According to vdW-DF-cx, orthorhombic AlB$_7$N$_8$ (Imm2, orthorhombic) has a computed E$_g$ (direct) of 2.765 eV.

According to BEEF-vdW, Cs2RhCl4IBr (No. 107) (remark: doubtful: it includes the strain energy of another functional's geometry) has a formation energy from the elements of -1.29 eV/atom.

According to SevenNet-0+D3(BJ) (machine-learned potential), hexagonal neptunium(III) fluoride (P6$_3$/m, hexagonal) has a Voigt–Reuss–Hill shear modulus of 22.33 GPa, a polycrystalline Young's modulus (Hill) of 59.07 GPa, an elastic constant C$_{11}$ of 69.66 GPa, an elastic constant C$_{12}$ of 43.80 GPa, an elastic constant C$_{13}$ of 41.56 GPa and an elastic constant C$_{33}$ of 118.6 GPa.

According to rVV10, monoclinic C$_6$H$_6$IP (P2$_1$/m, monoclinic) (-2.4% uniaxial strain along [010]) has a computed E$_g$ (direct) of 2.688 eV.

At the HSEsol level, orthorhombic Zr$_2$TiV$_6$Mn$_3$ (Immm, orthorhombic) (+0.5% uniaxial strain along [001]) shows a computed bandgap energy of 0.00 eV.

At the DFT-PBEsol level, hexagonal Mn$_3$Ge (P6$_3$/mmc, hexagonal) shows an average volume per atom of 11.5 Å³ per atom.

According to evGW0@PBEsol, trigonal ordered MoS$_{0.5}$Se$_{0.5}$Te (P3m1, trigonal) has a computed E$_g$ (direct) of 0.679 eV.

At the PBEsol+SOC level, hexagonal scandium polonide (P6$_3$/mmc, hexagonal) (remark: doubtful: it includes the strain energy of another functional's geometry) shows a formation energy from the elements of -0.60 eV/atom.